At the rigid-ion Morse (force field) level, BaO in P63/mmc (started as wurtzite) shows a mean atomic volume of 26 Å³/atom.
According to r2SCAN, Cs2Al2SeS3 in Pm has an electron effective mass m* of 0.39 m₀.
At the r2SCAN+rVV10 level, Ni2SiO4 in Fd-3m shows a magnetization M of 0.6 μB/atom.
At the AM05 level, Be4Se3O in P-43m (remark: without LO-TO splitting) shows a highest Γ-point phonon frequency of 644 1/cm.
According to PBEsol, Al4AsSb3 in Amm2 (at 1 GPa) has a lowest q = 0 optical phonon frequency ν_opt (minus sign if imaginary) of 43.19 1/cm, a directionally averaged lattice thermal conductivity κL at room temperature of 27.67 W/(m·K) and a direction-averaged lattice contribution to the thermal conductivity at room temperature with every element isotopically pure of 28.11 W/(m·K).
According to HSE06, Cs2Li4AsSb in Pmm2 (remark: without LO-TO splitting) has a highest Γ-point phonon frequency of 436 1/cm.
At the PBEsol0 level, Pb2ZrBaO6 in P4mm shows a lowest q = 0 optical phonon frequency ν_opt (minus sign if imaginary) of -102.5 1/cm.
At the HSE06 level, CdBe6S7 in R3m shows an E_form of -1.1 eV/atom.
At the r2SCAN level, Cu2ScLuO2Te2 in P4mm shows an E_form of -1.9 eV/atom.
According to WC, Zn4SbPN6 in Cm (remark: doubtful: it includes the strain energy of another functional's geometry) has an E_form of -0.2 eV/atom.
According to HLE17, PdCo2Mn in P4mm has a magnetization M of 1.9 μB/atom.
According to TM, Ca3AlO in Pm-3m has a near-Fermi-level density of states (DOS, window half-width ≈ 0.2 eV) of 0.695 states/eV per atom.
At the r2SCAN+rVV10 level, VRuCoPt in P-1 shows a near-Fermi-level density of states (DOS, window half-width ≈ 0.4 eV) of 0.729 states/eV per atom.
At the HSE06 level, BiCdRbI6 in P312 (at 1.5 GPa) shows a calculated electronic band gap of 3.4 eV.
According to SevenNet-l3i5 (machine-learned potential), GaMg2Si in Amm2 (-2.25% uniaxial strain along [100]) has a lowest q = 0 optical phonon frequency ν_opt (minus sign if imaginary) of 87.66 1/cm.
According to PET-OMAD-S (machine-learned potential), In2AlGaSbAs3 in Pmm2 (remark: without LO-TO splitting) has a highest Γ-point phonon frequency of 325 1/cm.